At the N12 level, Hf$_{2}$ZrMo$_{3}$N$_{6}$ (P$\bar{6}$2m, #189) (remark: doubtful: it includes the strain energy of another functional's geometry) shows a formation energy of -0.8 eV per atom. At the r2SCAN level, Ca$_{4}$MnHgO$_{6}$ (C2/m, #12) shows a formation energy of -2.5 eV per atom. According to vdW-DF-cx, In$_{2}$Ga$_{4}$Te$_{3}$S$_{3}$ (Cm, #8) (remark: doubtful: it includes the strain energy of another functional's geometry) has a formation energy of -0.5 eV per atom. According to PBEsol, Sr5Pt2Sn (I4/mcm) has a formation energy of -0.7 eV per atom. At the r2SCAN+SOC level, Cs2PbF6 (P-3m1) (remark: doubtful: it includes the strain energy of another functional's geometry) shows a formation energy of -2.6 eV per atom. According to PBEsol, V$_{5}$InBC (Imm2, #44) has a formation energy of -0.3 eV per atom. According to PET-MAD-S 1.6+D3(BJ) (machine-learned potential), HfZrSn$_{6}$S$_{16}$ (Cm, #8) has a formation energy of -0.9 eV per atom. At the PET-OMAD-S (machine-learned potential) level, Li$_{4}$SnPbS$_{4}$Se$_{2}$ (Cm, #8) shows a formation energy of -0.8 eV per atom.